## TiScRbO₄ (space group I4mm, No. 107)
BLYP results
formation energy: -2.89 eV per atom

## ordered Cd₀.₅Zn₀.₅S (space group R3m, No. 160)
DFT-r2SCAN results
atomic volume: 22.4 Å^3/atom

## AlMn₃C (space group Pm3̄m, No. 221), NM calculation
DFT (LDA) results
N(E) within ~0.4 eV of E_F: 1.564 states/eV per atom

## anatase TiO2 (space group I41/amd), -1% biaxial strain in the (110) plane
RPBE results
remark: doubtful
hole effective mass m_h* harmonically averaged over directions: 1.477 mₑ
lab value: unstrained TiO2 (anatase, I41/amd): hole mass = 0.8 m_e

## TiGe (space group F4̄3m, No. 216)
HSEsol results
calculated band-gap energy: 0.63 eV

## Sn (space group P6₃/mmc, No. 194)
GFN1-xTB (tight binding) results
elastic stiffness constant C44: 17.29 GPa
Poisson's ratio (Voigt–Reuss–Hill average): 0.352
hardness (Vickers, empirical estimate): 2.882 GPa
polycrystalline longitudinal elastic wave velocity v_l: 3.825 km/s
transverse acoustic velocity v_T in polycrystalline form: 1.827 km/s
θ_D from the mean sound velocity: 188.0 K
lab value: Sn (I41/amd): Poisson's ratio = 0.33 (293 K, annealed), longitudinal speed of sound = 3.3 km/s (isotropic), transverse speed of sound = 1594 m/s, or 1.594 km/s (293 K); Sn (body-centred tetragonal, I41/amd): Vickers hardness = 5.2 kgf/mm²; Sn (white): Debye temperature = 200 K (low temperature limit)

## O3-ScNaO₂, +2.4% axial strain along [0001] at fixed cross-section
DFT-PBE results
mean nearest-neighbour distance: 2.239 Å
shortest O–neighbor distance in the first coordination shell: 2.155 Å
maximum first-shell O–neighbour separation r_max: 2.155 Å

## Cd₈PdV₃ (space group P4/mmm, No. 123)
DFT-r2SCAN results
remark: not the ground state
N(E) within ~0.4 eV of E_F: 0.683 states/eV per atom
spin polarization around the Fermi energy: 35.68 %
largest atomic spin magnetic moment: 2.894 μB

## ZrPCl (space group P3m1, No. 156), (0001) plane strained biaxially by +1.2%
DFT (LDA) results
strain-induced change in total energy: 2.552 meV/atom
⟨σ_∥⟩ (tension positive): 1.517 GPa

## InGaNAs (space group P3m1)
DFT-r2SCAN results
formation energy: 0.13 eV per atom

## zinc-blende Si₀.₅Sn₀.₅
LDA+SOC results
remark: doubtful: it includes the strain energy of another functional's geometry
ΔE relative to R3m: -33.61 meV/atom

## t-ZrO₂
GLLB-SC results
CBM effective mass: 1.04 mₑ